Q: What does DFT-r2SCAN give for the (100) facet of tetragonal AuRb3I2 (I4/mmm) (10.2 Å film)?
A: The electron affinity is 1.79 eV.

Task: estimate the DFT-HSE06 result for the (100) facet of tetragonal V2HfCaO8 (I-4m2) (10.5 Å film).
Answer: electron affinity 4.38 eV

Task: estimate the DFT-r2SCAN result for the (001) facet of monoclinic Ba7Sb4O (C2/m) (9.7 Å film).
Answer: electron affinity 1.42 eV

Task: estimate the DFT-PBEsol result for the (100) facet of orthorhombic Al2Ga3P5 (Imm2) (5.8 Å film).
Answer: electron affinity 5.17 eV

Q: What does DFT-HSE06 give for the (100) facet of tetragonal SnCs2Br4I2 (I4/mmm) (11.9 Å film)?
A: The electron affinity is 4.80 eV.

Task: estimate the DFT-HSE06 result for a nanosheet of monoclinic Co2TiSe3 (P2_1/m) (1 layer) (remark: doubtful).
Answer: electron affinity 4.56 eV

Task: estimate the HISS result for the (11-20) facet of trigonal RhCsSe2 (P-3m1) (9.7 Å film).
Answer: electron affinity 2.32 eV

Task: estimate the DFT-HSE06 result for a nanosheet of In3SeF7 (remark: doubtful).
Answer: electron affinity 4.04 eV

Q: What does DFT-PBEsol give for the (10-10) facet of hexagonal cadmium monoxide (P6_3/mmc) (10.0 Å film)?
A: The electron affinity is 4.95 eV.

Task: estimate the r2SCAN+D3(BJ) result for the (001) facet of monoclinic indium orthotantalate (C2/m) (19.9 Å film).
Answer: electron affinity 5.50 eV

Q: What does DFT-HSE06 give for the (010) facet of orthorhombic Mg3S2Se (Immm) (5.3 Å film)?
A: The electron affinity is 2.35 eV.

Task: estimate the rVV10 result for a nanosheet of rhombohedral AsP (R-3m) (1 layer) (remark: doubtful).
Answer: electron affinity 3.82 eV

Q: What does r2SCAN+SOC give for the (010) facet of monoclinic Ba2CN2I2 (C2/m) (11.9 Å film)?
A: The electron affinity is 1.43 eV.

Task: estimate the DFT-HSE06 result for the (100) surface of RaAg2SiSe4 (I222) (10.3 Å film) (remark: doubtful: the cells may differ in a second way, such as a distortion that only some of them made, so their differences needn't come from the stated change).
Answer: electron affinity 3.67 eV

Task: estimate the DFT (LDA) result for the (001) facet of tetragonal SnGe2 (I4_1/amd) (9.0 Å film, hydrogen-capped).
Answer: electron affinity 3.71 eV

Q: What does DFT-r2SCAN give for the (11-20) surface of Nd2O2S (P-3m1) (3.9 Å film)?
A: The electron affinity is 2.65 eV.

Task: estimate the DFT (LDA) result for the (010) surface of In2ZrF6 (C2/m) (15.5 Å film).
Answer: electron affinity 3.80 eV

Q: What does DFT-HSE06 give for the (110) surface of BaSrCdAs2 (Cmc21) (8.7 Å film)?
A: The electron affinity is 1.91 eV.

Q: What does HISS+SOC give for the (010) facet of monoclinic ZnCaTeO5 (C2/c) (9.2 Å film)?
A: The electron affinity is 3.54 eV.

Task: estimate the EV93 result for the (11-20) facet of trigonal Pb2MgS2Se (P3m1) (4.1 Å film).
Answer: electron affinity 2.26 eV

Task: estimate the HISS+SOC result for the (100) facet of orthorhombic Hg2CdSTe2 (Imm2) (6.7 Å film).
Answer: electron affinity 4.16 eV

Measurements on ZnTe (zincblende, F-43m) find an electron affinity of 3.53 eV.
Q: What does LAK give for the (110) facet of zinc telluride (8.6 Å film)?
A: The electron affinity is 3.00 eV.

Task: estimate the DFT-PBEsol result for the (001) facet of monoclinic HgK2Cl4 (C2/m) (13.8 Å film).
Answer: electron affinity 3.16 eV

Q: What does HISS give for a nanosheet of BiSrSe2F (remark: doubtful: the cell's symmetry or starting geometry may have kept it from a lower structure)?
A: The electron affinity is 4.35 eV.